Simulation summary

hexagonal WMoCo6 in P-6m2, +1% uniaxial strain parallel to [0001] by GGA-PBE -> theoretical band-gap energy 0.00 eV
rhombohedral NiFe in R-3m, +0.5% uniaxial strain parallel to [0001] by GGA-PBEsol -> unit-cell edge length a 2.470 Å, c-axis lattice parameter 12.27 Å, calculated density 8.803 g/cm³, mean NN distance 2.470 Å, shortest bond length from Fe to its first coordination sphere 2.470 Å, distance from Fe to its farthest first-shell neighbor 2.493 Å; vs observed: unstrained NiFe (tetrataenite, P4/mmm): density 8.275 g/cm³ (calculated from cell)
trigonal In4Se3S in P3m1 by PBE+D3(BJ) -> directionally averaged hole effective mass (harmonic mean) 0.132 m0, isotropic shear modulus μ (Hill approximation) 15.06 GPa, E_VRH 38.26 GPa, C11 64.94 GPa, C12 22.80 GPa
orthorhombic Ga4P3As in Amm2, at the lattice parameters of Ga4P3Sb by MS2 -> theoretical minimum direct band gap 1.135 eV
rhombohedral AuSbTe2 in R3m, under biaxial strain of -4.5% in the (11-20) plane, other dimensions fixed by PET-OMAD-S (machine-learned potential) -> E_strained − E_unstrained 56.45 meV atom⁻¹, avg. in-plane stress (+ = tension) -8.708 GPa
tetragonal K4HI3 in P4/mmm, at the lattice parameters of K4HBr3 by GGA-PBEsol -> C33 66.19 GPa, C44 2.41 GPa
trigonal In3NSb2 in P3m1 by r²SCAN (remark: doubtful: it includes the strain energy of another functional's geometry) -> E_form 0.15 eV/atom
trigonal InScN2 in P3m1 by r²SCAN -> volume 14.9 Å^3/atom